Computed values

AM05 run on ordered CaIn₀.₅Ga₀.₅P (#99) finished: computed band gap = 0.00 eV
SG4 run on K2AlF6 (P-3m1) (remark: doubtful: a missing or small moment may come from starting with too little spin, or none) finished: computed band gap = 0.00 eV
HSE06 run on BaGeP2 (I-42d) finished: computed band gap = 1.21 eV
BEEF-vdW run on La₂NBi(100) (#129), film thickness 11.9 Å finished: computed band gap = 0.00 eV